Calculated properties

formula; space group; system; method; remark; result
the gas-phase dissociative ionization e⁻ + GeCl(NH2) → GeCl + NH2⁺ + 2 e⁻; -; -; CCSD(T)//ωB97X-D3(BJ); not checked against measurements; thermochemical threshold at 0 K 14.91 eV
Ru; P63/mmc; cleavage through a sheet of Ca on Ru sites in the (0001) plane, 3.95 Ca per nm² or 1 per 4 primitive cells of the plane, neutral cell, cut between atomic planes 2.13 Å apart; PBEsol on rescaled r²SCAN geometries; not checked against measurements; ideal work of separation to form two relaxed surfaces 3.79 J/m²
clean W(110) surface; -; "reaction MeSO3H → CH3O3S* + H* (by C-H scission; MeSO3H = methanesulfonic acid), 1.13 nm² supercell"; RPBE//r²SCAN+rVV10; "r2SCAN+rVV10 missed its lab check on barriers; a lower path may exist"; energy of the transition state with respect to the separated reactants 0.66 eV
CH3I on the Ru/Si-terminated CsCl-type RuSi(110) surface; -; -; detailed balance with unit sticking on r²SCAN+rVV10//rev-vdW-DF2; the same calculation in rev-vdW-DF2 missed its lab check on binding energies; "log₁₀ of the desorption rate coefficient in s⁻¹ at 200 °C 5.9; log₁₀ of the desorption rate coefficient in s⁻¹ at 300 °C 7.5; log₁₀ of the desorption rate coefficient in s⁻¹ at 400 °C 8.5"
a 6-atom Au cluster on bare TaC(100); -; unreacted with the surface; r²SCAN+rVV10; "this method missed its lab check; a larger cell may hold a lower, longer shape"; energy of the heaped or upright form less the flat-lying form 0.18 eV
In4AsP3; P-43m; substitutional antimony impurity at the phosphorus site (SbP), ordered alloy, chemical potentials referenced to the elemental phases; HSE06 hybrid DFT; not checked against measurements; "formation energy ΔEf with the Fermi level at the center of the bandgap 0.57 eV; energetically most favorable charge state, Fermi level halfway between VBM and CBM 0.00 e; E_form at the VBM (q = 0) 0.57 eV"
gaseous ZrCl2(OMe)2; -; name: dichlorodimethoxozirconium; ωB97M-V without VV10//ωB97X-D3(BJ); -; permanent dipole moment (PDM) 4.17 D
Si(100)-2×1:H, with a single H on every dimer atom; -; full inhibitor layer of aniline (bound by aniline → C6H6N* + H*, opening a bond of the surface), A = 1.18 nm², θ = 3.4 molecules nm⁻²; r²SCAN+rVV10; "this method missed its lab check on layers' densities and losses; this layer may not form"; "reaction energy per molecule, averaged over the layer -0.61 eV; reaction energy for returning the most weakly bound molecule to the layer -0.51 eV"
reaction Mo((CH3)3CN)2Cl2* + Al(CH3)2* → Mo((CH3)3CN)2Cl* + Al(CH3)2Cl* on Mo(110); -; -; harmonic transition-state theory on r²SCAN+rVV10//rev-vdW-DF2; "the same calculation in rev-vdW-DF2 missed its lab check on barriers; a lower path, on which other bonds change too, may exist; the barrier may be far too high, as the path may not begin at the reactant's lowest pose; further bonds break past the saddle"; "log10 of the forward rate constant in s⁻¹ at 200 °C, per site at unit coverages 5.4; log10 of the forward rate constant in s⁻¹ at 300 °C, per site at unit coverages 6.6; log10 of the forward rate constant in s⁻¹ at 400 °C, per site at unit coverages 7.5; log10 of the site-normalized backward rate constant in s⁻¹ at unit coverages, 300 °C 9.1"
(-111) surface of β-ZrF4; -; reaction Zr* + CO(g) → Zr(CO)* at a top Zr atom (originally bonded to 6 F), 1.80 nm² surface cell; r²SCAN+rVV10; not checked against measurements; ΔE_uptake of the ligand -0.27 eV
clean Cu(111) surface; -; "reaction [C4H9O3P]H* + Hf(NEtMe)4 → [C4H9O3P]Hf(NEtMe)3* + HNEtMe (Hf(NEtMe)4 = tetrakis(ethylmethylamido)hafnium) at a full inhibitor layer of butylphosphonic acid (bound by BuPO3H2 → PC4H10O3* + ½ H2; 5.4 per nm²), less one molecule per cell,, A = 1.48 nm², P = 10 Pa"; transition-state theory on optB88-vdW//r²SCAN+rVV10; "not checked against measurements; a chelated product may be lower; a product has no bond to the surface, and might desorb; the reference layer relaxed to a lower form; the separated products may be too high; with estimated vibrations"; "Arrhenius activation energy of the gaseous product's desorption step, 250 °C 1.00 eV; log10 k in s⁻¹ for the product desorption step at 250 °C 5.4"
amorphous InGaZnO4 (cooled at 270 K/ps); -; "O atom (bonded to 2 In and 2 Ga; 2.80 Å from the defect) at interstitial H (charge -1; as a hydroxyl; nearest metals Ga at 2.3 Å, Ga at 2.6 Å, In at 2.9 Å, Ga at 2.9 Å and Zn at 3.0 Å)"; r2SCAN meta-GGA; "such values missed their lab check; a learned potential made the glass; metals trap two of the electrons, and in HSE06 such forms are almost never as stable as charge +1; includes a lasting rearrangement of the glass"; "nuclear quadrupole coupling constant C_Q of ¹⁷O 1.98 MHz; electric-field-gradient (EFG) asymmetry η 0.53"